{"formula": "MoCl4 on the (110) surface of molybdenum precovered with 14.3 aluminum atoms per nm²", "case": "1.12 nm² cell", "xc": "RPBE//rev-vdW-DF2", "remark": "the same calculation in rev-vdW-DF2 missed its lab check on clean surfaces; it may split as it lands; an adsorbed state may be short-lived", "change in adsorption energy from the clean surface (positive if weaker) [eV]": 1.63}
{"formula": "near-interface V_Ga at Al2O3/Ga-terminated GaAs(001)", "case": "6.1 Å into the GaAs from interface 1, the upper cation-terminated (001) face of GaAs against Al2O3, at a site bonded to 4 As", "xc": "HSE06", "remark": "one site in one model; the defect moves or rebonds away from this site", "net spin moment (charge state 0) [μB]": 1, "shortest distance across the vacancy, As-As (charge state 0) [Å]": 2.48, "largest Hirshfeld spin of one atom, on Ga (charge state 0) [μB]": 0.34}
{"formula": "H-capped 4H-SiC(000-1) with 9.2 H per nm² swapped for Br (one H on every top C before exchange)", "case": "0.98 nm² cell", "xc": "HSE06//r2SCAN+rVV10", "remark": "a rebuilt layer, which a real surface needn't reach; on the hexagonally stacked one of this polytype's two terraces; r2SCAN+rVV10 missed its lab check on level shifts", "shift of the vacuum level from the unmodified surface (against the potential deep in the slab) [eV]": 2.44}
{"formula": "Pt", "sg": "Fm-3m, no. 225", "case": "Cr substituting for Pt at the (111) coherent twin boundary", "xc": "r²SCAN", "remark": "this method missed its lab check", "change in the fault energy per 1% of sites (estimated for a dilute random solution) [mJ/m²]": -1.3}
{"formula": "splitting of surface-bound SiClF3 into surface-bound SiClF2 and one fluorine adatom on the molybdenum/silicon-terminated (110) face of tetragonal MoSi2", "xc": "r2SCAN+rVV10//rev-vdW-DF2", "remark": "not checked against measurements", "reaction energy (each species adsorbed separately) [eV]": -0.44}
{"formula": "hydroxylated α-cristobalite SiO2(101) (single silanols, 4.9 OH/nm²)", "case": "reaction O-Ta(NMe2)4* + H2O + H2O → O-Ta(NMe2)3(OH)* + HNMe2 + H2O (co-reactant's ligand exchange; following O-H* + Ta(NMe2)5 → O-Ta(NMe2)4* + HNMe2; the grafted Ta is bonded to one O of the surface), 1.63 nm² cell", "xc": "transition-state theory on RPBE//r2SCAN+rVV10", "remark": "r2SCAN+rVV10 missed its lab check on barriers; a barrierless path may exist", "log10 of the rate constant of crossing the barrier in s⁻¹ (from the adsorbed state, 100 °C)": 0.9, "log10 of the rate constant of crossing the barrier in s⁻¹ (from the adsorbed state, 200 °C)": 3.0, "log10 of the rate constant of crossing the barrier in s⁻¹ (from the adsorbed state, 300 °C)": 4.4, "log10 of the rate constant of crossing the barrier in s⁻¹ (from the adsorbed state, 400 °C)": 5.3}
{"formula": "amorphous indium gallium zinc oxide with an atomic ratio of In:Ga:Zn = 2:3:1", "case": "O atom (neighbours Ga at 1.82 Å (which has 4 O), Ga at 1.85 Å (5 O), In at 2.22 Å (6 O)), defect-free, quenched sample 3, 1 eV broadening, energy scale calibrated to ZnO's measured peak", "xc": "r2SCAN with half a core hole", "remark": "not checked against measurements; a learned potential made the glass", "peak cross-section of the O K-edge absorption (the only peak) [Mb]": 1.16}
{"formula": "Pd in place of one Si atom 5.4 Å below the Si-terminated C49-TiSi2(021) surface", "case": "axes a < c < b", "xc": "RPBE on rescaled rev-vdW-DF2 geometries", "remark": "the same calculation in rev-vdW-DF2 missed its lab check on pure metals; the real surface would probably be partly covered by its own adatoms", "substitution energy (Pd taken from solid Pd, Si returned to solid Si) [eV]": 0.52}
{"formula": "amorphous In-Ga oxide (In:Ga = 3:1)", "case": "O atom (bonded to 2 In and 1 Ga at 1.85 to 2.13 Å), defect-free, quenched sample 5", "xc": "r2SCAN with semicore states", "remark": "such values missed their lab check; a learned potential made the glass", "quadrupole coupling C_Q of ¹⁷O [MHz]": 4.05}
{"formula": "hydrogen-terminated silicon (111) with one Si-H bond per top-layer atom", "case": "etch step (*Si)3SiI + I2(g) → (*Si)2SiI2 + *SiI (I2 breaking the Si-Si back bond), 1.15 nm² cell", "xc": "HSE06-D3(BJ)//r2SCAN+rVV10", "remark": "not checked against measurements", "adsorption energy before reaction (negative if bound) [eV]": -0.49}
{"formula": "α-quartz GeO2", "sg": "P3121, no. 152", "case": "Mg_Ge, net spin 1 μB at charge +1 and 0 μB at charge 0", "xc": "HISS", "remark": "it has rearranged away from the named sites; the same atoms are lower as another defect; such values missed their lab check", "emission width at 0 K (electron capture at charge +1) [eV]": 0.62, "emission width at 0 K (hole capture at charge 0) [eV]": 0.59}
{"formula": "β-phase Si3N4(0001) at coverages of 6.0 NH2 nm⁻² and 6.0 NH nm⁻²", "case": "reaction N-AlEt2* + N2H4 → N-AlEt(NHNH2)* + C2H6 (co-reactant's ligand exchange; following N-H* + AlEt3 → N-AlEt2* + C2H6; the grafted Al is bonded to one N and two NH2 of the surface), 1.50 nm² cell", "xc": "HSE06-D3(BJ)//r2SCAN+rVV10", "remark": "not checked against measurements", "adsorption energy before reaction (negative if bound) [eV]": -0.51, "reaction energy (from the separated reactants to the separated products) [eV]": -0.87, "reaction energy (from the separated reactants to the separated products, at the best site found) [eV]": -1.41, "reaction energy (from the separated reactants to the adsorbed products, before desorption) [eV]": -1.12, "desorption energy of the gaseous product [eV]": 0.25}
{"formula": "wurtzite AlN", "sg": "P63mc", "case": "C on N's site, charge +5, C relaxed off the site, like an interstitial beside a vacancy, no free-carrier scattering, 1e20 defects/cm³, 300 K, relaxation-time approximation", "xc": "PBEsol (partly with r2SCAN force constants) + T-matrix and Boltzmann transport", "remark": "the same calculation in r2SCAN missed its lab check on dopants that give free carriers; the defect's scattering is probably a little low", "phonon frequency (below which 50% of the heat is carried) [THz]": 2.4, "phonon mean free path (below which 50% of the heat is carried) [nm]": 540}
{"formula": "reaction CH3OH* → CH3* + OH* on Rh(211) precovered with 1.7 hfac per nm²", "case": "1.78 nm² cell, hfac: hexafluoroacetylacetonate", "xc": "RPBE//rev-vdW-DF2", "remark": "not checked against measurements; the layer has a lower arrangement that the search missed; the search may have missed a lower arrangement of the layer", "reaction energy (each species adsorbed separately) [eV]": -0.56}
{"formula": "MgO", "sg": "Fm-3m, no. 225", "case": "Tc_Mg, charge 0, spin 1/2, about D4h symmetry, nucleus: Tc with 6 O at 2.15 to 2.21 Å, part of the defect and with the most spin", "xc": "DD-PBE0 on HSE06 geometries", "net spin on the atom (in its Voronoi cell) [electrons]": 0.842}
{"formula": "W substituting for Ru at the Σ5 (210)[001] symmetric tilt grain boundary in CsCl-type RuAl", "case": "one solute atom per 1.19 nm²", "xc": "PBEsol", "remark": "not checked against measurements", "Rice-Wang change in the work of separation per solute atom (negative if embrittling) (solute at its most stable site on either fracture surface) [eV]": -0.43}